{"compound": "N on O's site in a stack of orthorhombic Hf0.5Zr0.5O2 between TiN(111) electrodes with 5.6 more O per nm²", "system": "4.0 Å from the electrode's outer plane at interface 1, in the orthorhombic Hf0.5Zr0.5O2, at a site bonded to 2 Hf + 1 Zr, 6.3×10¹³ per cm²", "method": "LAK", "remark": "one site in one model; not checked against measurements", "E^f at EF of the metal electrode, vs. N₂ and O₂ molecules [eV]": 2.56}
{"compound": "bare Ru(0001) versus amorphous HfO2 with 6.7 OH per nm²", "system": "initial uptake of HfCl4 after the inhibitor diethyl disulfide (100 Pa; a full layer wherever it stays), precursor at 10 Pa", "method": "transition-state theory on optB88-vdW//r2SCAN+rVV10 (no better than guessing on published processes)", "remark": "r2SCAN+rVV10 missed its lab check on sticking probabilities; first steps on ideal surfaces, not a film's selectivity; one patch of a glass that a learned potential made; this approach missed its lab check on selectivity; uptake on HfO2 may be too high; uptake on Ru(0001) is rough", "log10 of the Ru(0001)/HfO₂ uptake rate ratio at 150 °C": -6.0}
{"compound": "gas-phase reaction Nb(NtBu)(OiPr)3 → Nb(NtBu)(OiPr)2 + OiPr", "method": "a collision-limit estimate on r2SCAN-D4//PBE0-D3(BJ)", "remark": "not checked against measurements", "log10 of the upper limit to the high-pressure-limit rate constant (s⁻¹) at 200 °C": -26.9, "log10 of the upper limit to the high-pressure-limit rate constant (s⁻¹) at 300 °C": -18.4, "log10 of the upper limit to the high-pressure-limit rate constant (s⁻¹) at 400 °C": -12.4}
{"compound": "gas-phase formation of CuH and SiHCl₃ from CuCl and SiH₂Cl₂ via ligand exchange", "method": "r2SCAN-D4//ωB97X-D3(BJ)", "remark": "not checked against measurements", "reaction enthalpy ΔHr (298 K) [kJ mol⁻¹]": 15.0}